First-principles data

chlorine-passivated Si(100)-2×1 surface with one chlorine atom on each dimer atom, etch step (*Si)2(*SiCl)SnCl + HCl(g) → (*Si)2SnCl2 + *SiHCl (HCl breaking the Sn-Si dimer bond; Sn in place of the reacting Si atom), supercell cross-section 1.18 nm² by r²SCAN+rVV10 (remark: this method missed its lab check on barriers) -> activation barrier (from the adsorbed state) 1.58 eV, transition-state energy (relative to the separated reactants) 1.38 eV, reverse barrier 1.28 eV
hydrogenated amorphous silicon carbonitride (SiCN:H) with 39% H (modelled as Si36N22C28H54), reaction Si-H + CH3OH → Si-OCH3 + H2 of one molecule with one Si-H bond, at the bond with the lowest transition state found by PBE0-D3(BJ) on r²SCAN+rVV10 geometries (remark: barely checked against measurements; the glass is a bond-switching model; probably about 0.2 eV too low, to judge by coupled cluster on molecules) -> activation barrier (from the molecule's lowest state beside the bond) 1.54 eV
β-Si3N4(0001) with 6.0 NH2 and 6.0 NH per nm², reaction N-MoF5* + N2H4 → N-MoF4(NHNH2)* + HF (co-reactant's ligand exchange; following N-H* + MoF6 → N-MoF5* + HF; the grafted Mo is bonded to one N of the surface; one surface proton has also moved), 1.50 nm² cell by RPBE//r²SCAN+rVV10 (remark: r2SCAN+rVV10 missed its lab check on barriers; a higher saddle may lie on the way; the saddle covers only a later part of the step) -> activation barrier (from the adsorbed state) 0.34 eV, transition-state energy (relative to the separated reactants) 0.67 eV, reverse barrier (from the adsorbed products) 0.52 eV, overall barrier (largest rise from any state to a later one, desorption included) 0.67 eV
TiN(111), with a full layer of NH in the places of the next N, etch step *Ti + *NH2 + HF(g) → *Ti-F + NH3(g) (HF turning NH2 into NH3; once the site has reacted with 1 HF), 0.93 nm² cell by r²SCAN+rVV10 (remark: not checked against measurements) -> activation barrier (from the adsorbed state) 0.28 eV, transition-state energy (relative to the separated reactants) -0.25 eV, reverse barrier (from the adsorbed products) 0.37 eV
bare Mo(110), reaction [C4H9S]* + Mo(NtBu)2(NMe2)2 → NMe2* + [C4H9S]Mo(NtBu)2(NMe2) (Mo(NtBu)2(NMe2)2 = bis(tert-butylimido)bis(dimethylamido)molybdenum) at a full inhibitor layer of butanethiol (bound by BuSH → C4H9S* + ½ H2; 5.9 per nm²), less one molecule per cell,, 1.54 nm² cell by rev-vdW-DF2//r²SCAN+rVV10 (remark: not checked against measurements; an inhibitor lifts off the surface, over an unknown barrier; from a constrained structure, not a true saddle; its electronic state is in doubt) -> activation barrier (from the adsorbed state) 6.42 eV
a-SiO<sub>2</sub> with 4.1 F/nm², reaction F* + HfCp(NMe2)3 → NMe2* + Hf(C5H5)F(NMe2)2 (HfCp(NMe2)3 = (cyclopentadienyl)tris(dimethylamido)hafnium), simulation cell cross-section 1.45 nm² by optB88-vdW//r²SCAN+rVV10 (remark: r2SCAN+rVV10 missed its lab check on barriers; a higher saddle may lie on the way; a lower path may exist; one patch of a glass that a learned potential made; the slab has a lower form) -> activation barrier (from the adsorbed state) -0.04 eV, transition-state energy (relative to the separated reactants) -1.07 eV, largest barrier from a minimum on the path itself 0.08 eV
bare Si0.5Ge0.5(100), with buckled dimers (p(2×2)), reaction SiCl4 → SiCl3* + Cl*, 1.22 nm² cell by HSE06-D3(BJ)//r²SCAN+rVV10 (remark: r2SCAN+rVV10 missed its lab check on barriers; a lower path may exist; one random arrangement of the alloy; the saddle covers only part of the step) -> activation barrier (from the adsorbed state) 0.44 eV, transition-state energy (relative to the separated reactants) -0.22 eV
unpassivated clean GaAs(110) surface, reaction In(CH3)3(g) → In(CH3)2* + CH3* (dissociative adsorption; In(CH3)2 goes to the As atom and CH3 to the Ga atom) at two top atoms that surface each other across a trough (bare Ga and bare As), periodic surface cell, 1.35 nm² by r²SCAN+rVV10 (remark: this method missed its lab check on barriers; a lower path may exist; no saddle was found) -> activation barrier (from the start of the path) 0.00 eV
bare (10-10) face of ruthenium, reaction BuSH → C4H9S* + H* (by C-H scission; BuSH = butanethiol), simulation cell cross-section 0.92 nm² by RPBE//r²SCAN+rVV10 (remark: r2SCAN+rVV10 missed its lab check on barriers; its electronic state is in doubt; r2SCAN+rVV10's magnetism here may be an artefact) -> activation barrier (from the adsorbed state) 0.77 eV, transition-state energy (relative to the separated reactants) 0.10 eV
2×1-reconstructed clean Si(001), reaction AsH3(g) → AsH2* + H* (dissociative adsorption; AsH2 goes to the Si atom and H to the P atom) at the two atoms of one dimer (bare Si and bare P), periodic surface cell, 2.36 nm² by RPBE//r²SCAN+rVV10 (remark: r2SCAN+rVV10 missed its lab check on barriers; the adsorbed state is at another site) -> activation barrier (from the adsorbed state) 0.86 eV
Si(001)-(2×1):Cl with a single C atom directly beneath the reaction site, reaction SiH4(g) + Cl* → H* + SiH3Cl(g) (exchange with a surface group; the two bonds swap partners) at a surface Si atom, periodic surface cell, 2.36 nm² by RPBE//r²SCAN+rVV10 (remark: not checked against measurements) -> activation barrier (from the adsorbed state) 2.03 eV, transition-state energy (relative to the separated reactants) 2.11 eV, reverse barrier (from the adsorbed products) 2.31 eV, overall barrier (largest rise from any state to a later one, desorption included) 2.11 eV
ZrF<sub>4</sub>(100) in the β phase, ligand transfer F* + Sn(acac)2 → acac* + SnF(acac), which hands acac to a top Zr atom (originally bonded to 6 F), 1.54 nm^2 surface supercell by RPBE//r²SCAN+rVV10 (remark: r2SCAN+rVV10 missed its lab check on barriers; a lower path may exist) -> activation barrier (from the adsorbed state) 0.04 eV, transition-state energy (relative to the separated reactants) 0.05 eV, reverse barrier (from the adsorbed products) 0.38 eV, overall barrier (largest rise from any state to a later one, desorption included) 0.05 eV